Relaxed structures from a DFT study of the reaction SiH3Cl(g) → SiH2Cl* + H* (dissociative adsorption; SiH2Cl goes to the Ge rest atom and H to the Ge adatom) at an adatom and the nearest rest atom (bare Ge and bare Ge) on clean Ge(111)-2×2 with adatoms

They can include metastable forms and reference structures, such as a clean host or a free molecule. Learned potentials proposed many of the starting structures, and made any amorphous part.

A slab (ClGe99H15Si), relaxed in r2SCAN+rVV10 with the first 36 atoms held:
116
Lattice="13.8573 0 0 6.9286 12.0007 0 0 0 30" pbc="T T F"
H 0 0 6
H 6.929 0 6
H 3.464 2 6
H 10.393 2 6
H 6.929 4 6
H 13.857 4 6
H 3.464 6 6
H 10.393 6 6
H 6.929 8.001 6
H 13.857 8.001 6
H 10.393 10.001 6
H 17.322 10.001 6
Ge 0 0 7.54
Ge 6.929 0 7.54
Ge 3.464 2 7.54
Ge 10.393 2 7.54
Ge 6.929 4 7.54
Ge 13.857 4 7.54
Ge 3.464 6 7.54
Ge 10.393 6 7.54
Ge 6.929 8.001 7.54
Ge 13.857 8.001 7.54
Ge 10.393 10.001 7.54
Ge 17.322 10.001 7.54
Ge 2.309 0 8.357
Ge 9.238 0 8.357
Ge 5.774 2 8.357
Ge 12.703 2 8.357
Ge 2.309 4 8.357
Ge 9.238 4 8.357
Ge 5.774 6 8.357
Ge 12.703 6 8.357
Ge 9.238 8.001 8.357
Ge 16.167 8.001 8.357
Ge 5.774 10.001 8.357
Ge 12.703 10.001 8.357
Ge 2.304 0.009 10.807
Ge 5.773 2 10.76
Ge 12.711 2.001 10.807
Ge 2.304 3.993 10.807
Ge 9.233 4.009 10.807
Ge 5.782 6.001 10.807
Ge 12.702 6.001 10.76
Ge 9.233 7.994 10.807
Ge 16.161 8.01 10.807
Ge 5.773 10.001 10.759
Ge 12.711 10.001 10.808
Ge 16.162 11.993 10.808
Ge 4.631 0.019 11.597
Ge 8.06 1.999 11.596
Ge 4.631 3.98 11.594
Ge 11.559 4.02 11.595
Ge 14.989 6 11.595
Ge 4.63 8.02 11.595
Ge 11.559 7.981 11.595
Ge 8.06 10.001 11.594
Ge 18.488 11.981 11.595
Ge 1.154 2 11.669
Ge 8.083 6.001 11.67
Ge 15.011 10.001 11.671
Ge 4.66 0.074 14.048
Ge 7.997 2.002 14.048
Ge 4.662 3.926 14.045
Ge 11.589 4.076 14.046
Ge 14.925 6.003 14.046
Ge 11.59 7.926 14.046
Ge 18.517 8.076 14.045
Ge 7.996 10.003 14.045
Ge 18.519 11.927 14.045
Ge 15.01 2.002 14.145
Ge 8.082 6.004 14.144
Ge 15.011 10.002 14.147
Ge 10.394 1.999 14.473
Ge 3.465 5.999 14.472
Ge 10.392 9.998 14.473
Ge 0.003 0.007 15.002
Ge 3.455 2.001 15
Ge 6.932 4.009 15
Ge 13.86 3.996 15.001
Ge 10.385 6.001 15.002
Ge 6.93 7.996 15.001
Ge 13.86 8.007 15.002
Ge 17.314 10.001 15.002
Ge 13.86 11.995 15.005
Ge 10.383 2.019 16.863
Ge 17.315 6.016 16.863
Ge 10.386 10.021 16.864
Ge 6.843 0.151 17.51
Ge 3.626 2.012 17.502
Ge 6.839 3.866 17.501
Ge 13.77 4.155 17.504
Ge 10.56 6.012 17.504
Ge 13.767 7.863 17.503
Ge 6.84 8.155 17.505
Ge 17.486 10.012 17.503
Ge 20.694 11.862 17.504
Ge 9.291 0.099 18.025
Ge 12.594 2.008 18.022
Ge 9.286 3.92 18.03
Ge 16.217 4.102 18.025
Ge 5.663 6.008 18.026
Ge 16.214 7.921 18.02
Ge 9.288 8.1 18.021
Ge 12.593 10.005 18.026
Ge 9.285 11.92 18.031
Ge 5.768 2.012 18.754
Ge 12.702 6.008 18.763
Ge 19.626 10.006 18.764
Ge 10.394 2.002 19.454
Ge 17.315 6.013 19.455
Ge 10.392 10.001 19.454
Cl 15.049 9.94 20.909
H 7.884 0.786 21.326
H 12.704 11.568 21.338
Si 14.115 11.564 21.775
H 14.211 11.413 23.243

A slab (ClGe99H15Si), relaxed in r2SCAN+rVV10 with the first 36 atoms held:
116
Lattice="13.8573 0 0 6.9286 12.0007 0 0 0 30" pbc="T T F"
H 0 0 6
H 6.929 0 6
H 3.464 2 6
H 10.393 2 6
H 6.929 4 6
H 13.857 4 6
H 3.464 6 6
H 10.393 6 6
H 6.929 8.001 6
H 13.857 8.001 6
H 10.393 10.001 6
H 17.322 10.001 6
Ge 0 0 7.54
Ge 6.929 0 7.54
Ge 3.464 2 7.54
Ge 10.393 2 7.54
Ge 6.929 4 7.54
Ge 13.857 4 7.54
Ge 3.464 6 7.54
Ge 10.393 6 7.54
Ge 6.929 8.001 7.54
Ge 13.857 8.001 7.54
Ge 10.393 10.001 7.54
Ge 17.322 10.001 7.54
Ge 2.309 0 8.357
Ge 9.238 0 8.357
Ge 5.774 2 8.357
Ge 12.703 2 8.357
Ge 2.309 4 8.357
Ge 9.238 4 8.357
Ge 5.774 6 8.357
Ge 12.703 6 8.357
Ge 9.238 8.001 8.357
Ge 16.167 8.001 8.357
Ge 5.774 10.001 8.357
Ge 12.703 10.001 8.357
Ge 2.305 0.009 10.807
Ge 5.774 2 10.76
Ge 12.711 2.001 10.807
Ge 2.305 3.994 10.807
Ge 9.234 4.009 10.807
Ge 5.783 6.002 10.807
Ge 12.703 6.001 10.76
Ge 9.234 7.994 10.807
Ge 16.162 8.01 10.808
Ge 5.774 10.001 10.76
Ge 12.712 10.001 10.808
Ge 16.162 11.994 10.808
Ge 4.631 0.019 11.596
Ge 8.061 2 11.595
Ge 4.631 3.981 11.594
Ge 11.56 4.021 11.595
Ge 14.99 6.001 11.596
Ge 4.631 8.021 11.596
Ge 11.56 7.981 11.595
Ge 8.062 10.001 11.596
Ge 18.489 11.981 11.595
Ge 1.155 2.001 11.668
Ge 8.084 6.001 11.669
Ge 15.013 10.001 11.672
Ge 4.661 0.074 14.047
Ge 7.998 2.002 14.046
Ge 4.663 3.927 14.044
Ge 11.59 4.076 14.046
Ge 14.926 6.003 14.046
Ge 11.592 7.927 14.046
Ge 4.661 8.076 14.046
Ge 7.998 10.003 14.047
Ge 18.52 11.927 14.046
Ge 15.01 2.003 14.143
Ge 8.084 6.004 14.144
Ge 15.012 10.003 14.148
Ge 10.394 1.999 14.474
Ge 3.465 5.999 14.47
Ge 10.394 9.998 14.476
Ge 0.005 0.008 15.003
Ge 3.455 2.001 14.996
Ge 6.934 4.009 14.998
Ge 13.861 3.996 15.002
Ge 10.386 6.001 15.002
Ge 6.933 7.996 15.002
Ge 13.861 8.008 15.005
Ge 17.316 10.001 15.003
Ge 13.861 11.997 15.004
Ge 10.386 2.018 16.866
Ge 17.322 6.009 16.861
Ge 10.398 10.022 16.869
Ge 6.844 0.156 17.507
Ge 3.626 2.013 17.495
Ge 6.842 3.867 17.498
Ge 13.772 4.155 17.504
Ge 10.563 6.011 17.505
Ge 13.771 7.865 17.506
Ge 6.844 8.154 17.504
Ge 17.488 10.01 17.504
Ge 20.696 11.862 17.506
Ge 9.291 0.097 18.024
Ge 12.596 2.008 18.024
Ge 9.288 3.92 18.032
Ge 16.219 4.1 18.025
Ge 5.667 6.007 18.026
Ge 16.22 7.915 18.011
Ge 9.293 8.101 18.019
Ge 12.602 10.008 18.035
Ge 9.289 11.921 18.028
Ge 5.764 2.017 18.749
Ge 12.704 6.009 18.764
Ge 19.629 10.004 18.763
Ge 10.394 2.003 19.456
Ge 17.318 6.012 19.457
Ge 10.393 10.005 19.462
H 7.333 0.331 20.773
Cl 15.131 9.584 20.964
Si 14.198 11.239 21.766
H 12.795 10.88 22.069
H 14.918 11.611 23.004

A slab (ClGe99H15Si), relaxed in r2SCAN+rVV10 with the first 36 atoms held:
116
Lattice="13.8573 0 0 6.9286 12.0007 0 0 0 30" pbc="T T F"
H 0 0 6
H 6.929 0 6
H 3.464 2 6
H 10.393 2 6
H 6.929 4 6
H 13.857 4 6
H 3.464 6 6
H 10.393 6 6
H 6.929 8.001 6
H 13.857 8.001 6
H 10.393 10.001 6
H 17.322 10.001 6
Ge 0 0 7.54
Ge 6.929 0 7.54
Ge 3.464 2 7.54
Ge 10.393 2 7.54
Ge 6.929 4 7.54
Ge 13.857 4 7.54
Ge 3.464 6 7.54
Ge 10.393 6 7.54
Ge 6.929 8.001 7.54
Ge 13.857 8.001 7.54
Ge 10.393 10.001 7.54
Ge 17.322 10.001 7.54
Ge 2.309 0 8.357
Ge 9.238 0 8.357
Ge 5.774 2 8.357
Ge 12.703 2 8.357
Ge 2.309 4 8.357
Ge 9.238 4 8.357
Ge 5.774 6 8.357
Ge 12.703 6 8.357
Ge 9.238 8.001 8.357
Ge 16.167 8.001 8.357
Ge 5.774 10.001 8.357
Ge 12.703 10.001 8.357
Ge 2.303 0.006 10.808
Ge 5.772 1.998 10.76
Ge 12.71 1.997 10.808
Ge 2.303 3.991 10.808
Ge 9.232 4.006 10.807
Ge 5.781 5.998 10.808
Ge 12.701 5.998 10.76
Ge 9.232 7.991 10.808
Ge 16.16 8.007 10.808
Ge 5.773 9.998 10.76
Ge 12.71 10 10.808
Ge 16.161 11.991 10.808
Ge 4.629 0.017 11.597
Ge 8.059 1.997 11.596
Ge 4.628 3.977 11.595
Ge 11.558 4.016 11.594
Ge 14.988 5.998 11.596
Ge 4.629 8.018 11.596
Ge 11.559 7.979 11.595
Ge 8.059 9.998 11.597
Ge 18.487 11.978 11.597
Ge 1.154 1.997 11.671
Ge 8.082 5.998 11.669
Ge 15.011 9.998 11.67
Ge 4.659 0.072 14.048
Ge 7.995 1.997 14.046
Ge 4.658 3.923 14.045
Ge 11.589 4.071 14.045
Ge 14.925 5.999 14.047
Ge 11.59 7.926 14.045
Ge 18.515 8.073 14.047
Ge 7.996 9.999 14.049
Ge 18.517 11.924 14.048
Ge 1.153 1.998 14.147
Ge 8.08 6 14.143
Ge 15.009 10 14.146
Ge 10.391 1.996 14.475
Ge 3.464 5.996 14.475
Ge 10.392 9.996 14.478
Ge 0.001 0.004 15.006
Ge 3.455 1.997 15.006
Ge 6.929 4.004 14.996
Ge 13.859 3.991 15.002
Ge 10.385 5.998 14.995
Ge 6.929 7.992 15.002
Ge 13.859 8.005 15.003
Ge 17.312 9.998 15.005
Ge 13.858 11.992 15.005
Ge 10.385 2.01 16.868
Ge 17.304 6.014 16.866
Ge 10.385 10.019 16.869
Ge 6.837 0.147 17.509
Ge 3.628 2.006 17.51
Ge 6.835 3.859 17.493
Ge 13.769 4.148 17.505
Ge 10.56 6.009 17.491
Ge 13.763 7.86 17.505
Ge 6.839 8.148 17.505
Ge 17.487 10.007 17.507
Ge 20.692 11.856 17.509
Ge 9.285 0.096 18.028
Ge 12.592 2.002 18.028
Ge 9.282 3.919 18.018
Ge 16.215 4.096 18.03
Ge 5.66 6.003 18.018
Ge 16.211 7.917 18.033
Ge 9.288 8.096 18.015
Ge 12.589 10.002 18.035
Ge 9.282 11.915 18.037
Ge 5.774 2.007 18.762
Ge 12.697 6.001 18.759
Ge 19.628 9.998 18.77
Ge 10.387 2.005 19.46
Ge 3.466 6.004 19.46
Ge 10.379 9.989 19.465
H 7.705 5.589 20.195
H 10.037 6.128 20.664
Si 8.686 5.953 21.243
Cl 8.088 7.746 22.056
H 8.703 4.928 22.31

A slab (ClGe99H15Si), relaxed in r2SCAN+rVV10 with the first 36 atoms held:
116
Lattice="13.8573 0 0 6.9286 12.0007 0 0 0 30" pbc="T T F"
H 0 0 6
H 6.929 0 6
H 3.464 2 6
H 10.393 2 6
H 6.929 4 6
H 13.857 4 6
H 3.464 6 6
H 10.393 6 6
H 6.929 8.001 6
H 13.857 8.001 6
H 10.393 10.001 6
H 17.322 10.001 6
Ge 0 0 7.54
Ge 6.929 0 7.54
Ge 3.464 2 7.54
Ge 10.393 2 7.54
Ge 6.929 4 7.54
Ge 13.857 4 7.54
Ge 3.464 6 7.54
Ge 10.393 6 7.54
Ge 6.929 8.001 7.54
Ge 13.857 8.001 7.54
Ge 10.393 10.001 7.54
Ge 17.322 10.001 7.54
Ge 2.309 0 8.357
Ge 9.238 0 8.357
Ge 5.774 2 8.357
Ge 12.703 2 8.357
Ge 2.309 4 8.357
Ge 9.238 4 8.357
Ge 5.774 6 8.357
Ge 12.703 6 8.357
Ge 9.238 8.001 8.357
Ge 16.167 8.001 8.357
Ge 5.774 10.001 8.357
Ge 12.703 10.001 8.357
Ge 2.304 0.007 10.812
Ge 5.766 2 10.753
Ge 12.705 2 10.805
Ge 9.237 4.006 10.806
Ge 16.161 3.993 10.812
Ge 5.782 6.003 10.812
Ge 12.707 6.007 10.754
Ge 9.235 7.997 10.812
Ge 16.164 8.005 10.811
Ge 5.778 9.994 10.755
Ge 12.711 9.999 10.812
Ge 16.166 11.995 10.807
Ge 4.632 0.018 11.601
Ge 8.045 1.999 11.577
Ge 4.632 3.98 11.6
Ge 11.569 4.035 11.583
Ge 14.989 5.999 11.607
Ge 4.63 8.021 11.606
Ge 11.56 7.98 11.605
Ge 8.06 10.001 11.606
Ge 18.497 11.965 11.586
Ge 15.005 1.999 11.665
Ge 8.088 5.999 11.665
Ge 15.016 10 11.667
Ge 8.017 2 14.01
Ge 11.586 4.067 14.016
Ge 18.514 11.935 14.02
Ge 4.667 0.062 14.058
Ge 14.99 2 14.14
Ge 4.667 3.937 14.057
Ge 8.094 6.01 14.139
Ge 14.918 5.99 14.065
Ge 11.585 7.917 14.064
Ge 18.512 8.086 14.065
Ge 7.989 10.012 14.064
Ge 15.024 9.991 14.142
Ge 10.398 2.001 14.44
Ge 17.317 6.004 14.49
Ge 10.387 9.992 14.491
Ge 13.842 0.013 15.026
Ge 3.442 1.998 14.961
Ge 6.956 4.006 14.978
Ge 13.843 3.986 15.022
Ge 10.39 5.981 15.02
Ge 6.931 7.992 15.004
Ge 13.861 8.007 15.009
Ge 17.318 10.02 15.025
Ge 13.884 11.993 14.982
Ge 10.398 2.005 16.766
Ge 17.302 6.028 16.888
Ge 10.382 10.005 16.889
Ge 6.969 0.019 17.481
Ge 3.464 2.007 17.451
Ge 6.961 3.989 17.477
Ge 13.72 4.114 17.533
Ge 10.557 5.974 17.531
Ge 13.772 7.849 17.514
Ge 6.847 8.162 17.508
Ge 17.487 10.041 17.537
Ge 20.645 11.889 17.537
Ge 16.217 7.941 18.047
Ge 9.292 8.074 18.036
Ge 9.398 0.199 18.109
Ge 12.471 2.001 18.104
Ge 9.392 3.812 18.101
Ge 16.173 4.132 18.058
Ge 5.654 6.031 18.056
Ge 12.582 9.979 18.063
Ge 9.241 11.882 18.065
Ge 5.771 2.002 18.214
Ge 12.701 6.001 18.773
Ge 5.775 9.997 18.781
Ge 17.311 6.019 19.495
Ge 10.378 9.986 19.494
Ge 10.406 2.008 19.663
H 5.752 2.004 19.755
Si 10.546 1.847 22.048
Cl 11.531 0.082 22.449
H 11.335 2.964 22.619
H 9.211 1.791 22.691

A slab (ClGe99H15Si), relaxed in r2SCAN+rVV10 with the first 36 atoms held:
116
Lattice="13.8573 0 0 6.9286 12.0007 0 0 0 30" pbc="T T F"
H 0 0 6
H 6.929 0 6
H 3.464 2 6
H 10.393 2 6
H 6.929 4 6
H 13.857 4 6
H 3.464 6 6
H 10.393 6 6
H 6.929 8.001 6
H 13.857 8.001 6
H 10.393 10.001 6
H 17.322 10.001 6
Ge 0 0 7.54
Ge 6.929 0 7.54
Ge 3.464 2 7.54
Ge 10.393 2 7.54
Ge 6.929 4 7.54
Ge 13.857 4 7.54
Ge 3.464 6 7.54
Ge 10.393 6 7.54
Ge 6.929 8.001 7.54
Ge 13.857 8.001 7.54
Ge 10.393 10.001 7.54
Ge 17.322 10.001 7.54
Ge 2.309 0 8.357
Ge 9.238 0 8.357
Ge 5.774 2 8.357
Ge 12.703 2 8.357
Ge 2.309 4 8.357
Ge 9.238 4 8.357
Ge 5.774 6 8.357
Ge 12.703 6 8.357
Ge 9.238 8.001 8.357
Ge 16.167 8.001 8.357
Ge 5.774 10.001 8.357
Ge 12.703 10.001 8.357
Ge 2.303 0.007 10.812
Ge 5.767 2 10.754
Ge 12.704 2 10.805
Ge 9.237 4.007 10.806
Ge 16.16 3.993 10.812
Ge 5.782 6.003 10.812
Ge 12.706 6.007 10.754
Ge 9.234 7.996 10.812
Ge 16.163 8.005 10.811
Ge 5.776 9.995 10.755
Ge 12.711 9.999 10.812
Ge 16.165 11.995 10.807
Ge 4.631 0.018 11.599
Ge 8.045 1.999 11.579
Ge 4.631 3.98 11.599
Ge 11.568 4.035 11.584
Ge 14.988 5.999 11.607
Ge 4.63 8.02 11.606
Ge 11.559 7.979 11.605
Ge 8.059 10.001 11.605
Ge 18.496 11.965 11.586
Ge 15.004 1.999 11.665
Ge 8.087 6 11.666
Ge 15.015 10 11.666
Ge 8.02 2 14.012
Ge 11.586 4.069 14.017
Ge 18.513 11.934 14.02
Ge 4.668 0.064 14.056
Ge 14.988 2 14.139
Ge 4.668 3.935 14.056
Ge 8.092 6.011 14.14
Ge 14.919 5.99 14.066
Ge 11.584 7.916 14.064
Ge 18.511 8.086 14.064
Ge 7.99 10.012 14.064
Ge 15.022 9.991 14.141
Ge 10.402 2.002 14.44
Ge 17.319 6.003 14.488
Ge 10.39 9.994 14.487
Ge 13.842 0.012 15.024
Ge 3.441 1.999 14.961
Ge 6.955 4.006 14.978
Ge 13.842 3.986 15.023
Ge 10.387 5.981 15.021
Ge 6.93 7.993 15.008
Ge 13.859 8.007 15.009
Ge 17.316 10.018 15.024
Ge 13.884 11.993 14.98
Ge 10.388 2.002 16.766
Ge 17.297 6.029 16.886
Ge 10.369 9.997 16.885
Ge 6.965 0.017 17.479
Ge 3.463 2.006 17.451
Ge 6.958 3.987 17.477
Ge 13.718 4.114 17.534
Ge 10.552 5.969 17.533
Ge 13.767 7.847 17.515
Ge 6.842 8.16 17.517
Ge 17.478 10.042 17.535
Ge 20.644 11.887 17.536
Ge 16.212 7.94 18.046
Ge 9.288 8.071 18.04
Ge 9.389 0.197 18.108
Ge 12.466 1.999 18.097
Ge 9.385 3.807 18.105
Ge 16.171 4.131 18.058
Ge 5.647 6.028 18.057
Ge 12.577 9.977 18.058
Ge 9.24 11.879 18.063
Ge 5.769 1.999 18.214
Ge 12.697 5.999 18.773
Ge 19.623 10.001 18.777
Ge 17.307 6.017 19.492
Ge 10.382 9.987 19.49
Ge 10.393 1.995 19.664
H 5.754 2 19.754
Si 10.195 1.757 22.048
Cl 9.115 0.032 22.388
H 11.513 1.612 22.71
H 9.45 2.887 22.654
